Computed values

reaction Rh(cyclo[CCHCHCHCH])(C2H4)2* → Rh(C2H4)2* + cyclo[CCHCHCHCH]* on Si-terminated MnP-type RhSi(011) (axes b < a < c) / rev-vdW-DF2 (remark: the saddle has no imaginary mode on a rigid slab; the barrier may be too low, as DFT didn't follow the whole path) / Rh-C distance in the transition state (breaking bond) 2.72 Å / net Bader charge on the adsorbate in the transition state -2.28 e / zero-point correction to the forward barrier -0.05 eV
P in place of one Ni atom 4.2 Å below the Al/Ni-terminated NiAl(110) surface / RPBE on rescaled rev-vdW-DF2 geometries (remark: the same calculation in rev-vdW-DF2 missed its lab check on pure metals) / substitution energy (P taken from gaseous PH3 minus 3/2 H2, Ni returned to ferromagnetic solid Ni) 2.30 eV
CH3C(CH3)O adsorbed on Cu(111) / optB88-vdW//rev-vdW-DF2 (remark: the same calculation in rev-vdW-DF2 missed its lab check) / adsorption energy (negative if bound) -0.52 eV / formation energy (against CH4(g), H2O(g) and H2(g)) 2.30 eV
zircon-type hafnium orthosilicate, point defect v_Hf, in its lowest form at each charge / hybrid DFT (HSE06) (remark: a doubtful state; not checked against measurements) / transition level above valence band (-2/-4) 2.14 eV
Br-covered Rh(111) (1.0 Br atoms per nm² on the terrace), etch step *Rh + *Br → RhBr(g) (the Rh is an adatom, and takes Br from the terrace), 0.99 nm² cell / RPBE//r2SCAN+rVV10 (remark: not checked against measurements; its electronic state is in doubt; r2SCAN+rVV10's magnetism here may be an artefact) / reaction energy (to the adsorbed products, before desorption) -0.10 eV
CuAl2 (copper dialuminide) (space group I4/mcm), point defect Zn_Al / RPBE on r2SCAN geometries (remark: not checked against measurements) / solution energy (against bulk Zn and bulk Al) 0.34 eV
oxidation of the Si–C bond in low-k OSG (modeled as a Si(OH)3-CH3 cluster) by H2O2 in water, 3 further explicit waters, etchant at 1 mol/L, multistep oxidation / DLPNO-CCSD(T)/CBS//B3LYP-D4 plus ωB97M-V/SMD solvation (remark: this method missed its lab check; the change with temperature is unreliable) / log10 of the Eyring rate per bond in s⁻¹ (80 °C, 1 mol/L of etchant) -14.0
isolated neutral Te–Xe diatomic system, lowest electronic state found, spin-unrestricted / scalar-relativistic r2SCAN / net number of unpaired spins (3 Å apart) 2 / net number of unpaired spins (3.25 Å apart) 2 / net number of unpaired spins (3.5 Å apart) 2 / net number of unpaired spins (3.75 Å apart) 2
gas-phase reaction CoCp(CO)(NH3) → CoCp(NH3) + CO / PBE0-D3(BJ) (remark: a ground state's spin is unsure) / Co-C distance to the leaving ligand in the reactant 1.784 Å / total Wiberg-Mayer bond order to the leaving ligand 0.97 / relaxed force constant of the bond that breaks 267 N/m / Bader charge on the leaving ligand in the reactant -0.30 e / electronic dissociation energy to unrelaxed fragments 180 kJ/mol
amorphous SiO2 with 4.1 OH groups/nm², Hf atom (bonded to 4 O, and to O of the surface) of intact adsorbed Hf(OMe)4, coverage 0.69 per nm² / r2SCAN ΔSCF on r2SCAN+rVV10 geometries (remark: its lab check passed, but had no case like this; one small patch, and a learned potential made the glass; the surface is metastable, as it has a lower form; its calibration, in a metal, may not carry over; less sure for a transition metal in a compound) / core-level Hf 4f7/2 binding energy (from the vacuum level of the adsorbate-free surface, calibrated to one measured line) 21.99 eV
SiH(CH3)3(ads) on Mo(110) / r2SCAN+rVV10//rev-vdW-DF2 (remark: the same calculation in rev-vdW-DF2 missed its lab check; some starts fell apart, so it may be short-lived) / adsorption energy (negative if bound) -0.55 eV / formation energy (against CH4(g), SiH4(g) and H2(g)) 0.19 eV
substitutional aluminum at the Hf site in the 180° polarization domain wall lying on (010) in Pca2_1 Hf0.5Zr0.5O2, with the tetragonal pattern reversed and the polar layers in register, which is locally Pbca, cations ordered in planes that alternate along c, at +1% biaxial strain across the polar axis, charge -1, defect at (0, 0, 0) of the non-polar parent's cell, one defect per 53 Å² of wall / LDA on r2SCAN+rVV10 geometries (remark: not checked against measurements; uncorrected for its images' field, which can attract the wall) / binding energy to the wall (positive if they attract) 0.001 eV / size of its energy difference between the two domains 0.000 eV
N on O's site in a stack of amorphous HfO2 between TiN(001) electrodes with 5.2 more O per nm², 4.7 Å from the electrode's outer plane at interface 1, in the amorphous HfO2, at a site bonded to 3 Hf, 8.6×10¹³ per cm² / hybrid DFT (HSE06) (remark: one site in one model) / charge state at the electrode's Fermi level -1 e / number of Bader electrons that the electrode gains from the defect -0.31 / length of the N atom's shortest bond, to Hf 2.08 Å / Bader charge of the N atom -1.77 e
amorphous In-Ga-Zn oxide (In:Ga:Zn = 1:1:2), In atom (bonded to 6 O; 3.64 Å from the defect) at an O vacancy holding one H (charge -1; as H on metal; the missing O was bonded to 2 In and 2 Zn; nearest metals In at 1.7 Å, Zn at 1.9 Å, Zn at 2.0 Å, Zn at 2.6 Å and Zn at 3.3 Å) / DFT (r2SCAN) (remark: such values missed their lab check, which had only other elements; a learned potential made the glass; it may ionize in a larger cell; metals trap two of the electrons, and in HSE06 such forms are almost never as stable as charge +1; includes a lasting rearrangement of the glass) / quadrupole coupling C_Q of ¹¹⁵In 139 MHz / field-gradient asymmetry η 0.63
gaseous OsS3⁻, doublet, anion of: osmium trisulfide / ωB97X-D3(BJ) / shortest Os-S distance (center to ligand) 2.080 Å / longest Os-S distance (center to ligand) 2.106 Å / smallest S-Os-S angle 115 degrees / largest S-Os-S angle 123 degrees
2×1-reconstructed Si(100) with both atoms of each dimer terminated by one H apiece, reaction hexyne → C6H10* (in which the surface's Si-Si bond parts; hexyne = 3-hexyne), 1.18 nm² cell / ωB97M-V//r2SCAN+rVV10 (remark: not checked against measurements) / reaction energy (from the separated reactants to the adsorbed products) -1.94 eV
amorphous 5:1:6 indium-gallium-zinc oxide, Zn atom (bonded to 4 O at 1.91 to 2.10 Å) (the lower in coupling of 2 such), defect-free, quenched sample 3 / LAK on r2SCAN geometries (remark: such values missed their lab check; a learned potential made the glass) / quadrupole coupling C_Q of ⁶⁷Zn -21.7 MHz
formation of YF(OH)2(H2O) and Y(OH)3(H2O) from HF and Y(OH)2(OY(OH)2(H2O))(H2O) in aqueous solution, undissociated molecules at 1 mol/L in pure water, no explicit solvent / r2SCAN-D4/SMD//B3LYP-D4 (remark: checked against only a few measurements; the continuum hydrates HF too weakly) / Gibbs energy of reaction at 25 °C -26.9 kJ/mol
a-Ga2O3, O atom (neighbours Ga at 1.92 Å (which has 5 O), Ga at 1.94 Å (6 O), Ga at 1.96 Å (5 O); 3.09 Å from the defect) at an O vacancy holding one H (charge +1; as H on metal; the missing O was bonded to 3 Ga; nearest metals Ga at 1.7 Å, Ga at 1.8 Å, Ga at 2.4 Å, Ga at 3.0 Å and Ga at 3.1 Å) / HSE06 ΔSCF on r2SCAN geometries (remark: not checked against measurements; a learned potential made the glass; includes a lasting rearrangement of the glass; without the cell's charged background, about 0.2 eV higher per unit of positive charge) / core-level O 1s binding-energy shift (relative to its element's mean in the defect-free film) -1.06 eV
amorphous 1:3:2 indium-gallium-zinc oxide, Ga atom (bonded to 4 O; 3.13 Å from the defect) at interstitial H (charge -1; as a hydroxyl; nearest metals Zn at 2.4 Å, Zn at 2.5 Å, Zn at 2.8 Å, In at 2.9 Å and Ga at 2.9 Å) / DFT (r2SCAN) (remark: not checked against measurements; a learned potential made the glass; metals trap two of the electrons, and in HSE06 such forms are almost never as stable as charge +1; without the cell's charged background, about 0.2 eV higher per unit of positive charge; with the core hole its sign may differ) / initial-state Ga 1s binding-energy shift (relative to its element's mean in the defect-free film) 0.12 eV / initial-state Ga 1s binding-energy shift (relative to the same atom without the defect) 0.06 eV
gas-phase reaction YCp3(NCMe) → YCp3 + MeCN, NCMe: acetonitrile / a collision-limit estimate on CCSD(T)//PBE0-D3(BJ) (remark: not checked against measurements) / log10 of an upper bound on the high-pressure rate constant in s⁻¹ (200 °C) 10.2 / log10 of an upper bound on the high-pressure rate constant in s⁻¹ (300 °C) 11.5 / log10 of an upper bound on the high-pressure rate constant in s⁻¹ (400 °C) 12.4
a single W adatom on one layer of pseudomorphic Ag on W(110) / RPBE (remark: not checked against measurements; the clean slab's structure differs between functionals; the added element's arrangement is assumed) / hopping diffusion barrier in the easiest direction 0.257 eV / barrier for exchange with a surface atom 0.382 eV
K adatom on free-standing monolayer 2H-WSe2 / hybrid DFT (HSE06) (remark: such sites, shapes and spins missed their lab check) / net spin moment (charge +1) 0.0 μB / distance from the K atom to its nearest neighbour, Se (charge +1) 3.35 Å / height of the K atom above the sheet's outer atomic plane (charge +1) 2.74 Å / Bader charge of the K atom (charge +1) 0.92 e / net spin moment (charge -1) 0.0 μB / distance from the K atom to its nearest neighbour, Se (charge -1) 3.16 Å
the aqueous cleavage of the Ge-O bond of Ge(OH)F2-OGe(OH)3 (a cluster model of GeO2) by water, 3 further explicit waters, in pure water, associative path / ωB97M-V/C-PCM//B3LYP-D4 (remark: this method missed its lab check) / Gibbs energy barrier at 25 °C (largest rise from the reactants or any minimum reached first, even off the path) 24.2 kJ/mol / log10 of the Eyring rate per bond in s⁻¹ (25 °C, in pure water) 8.6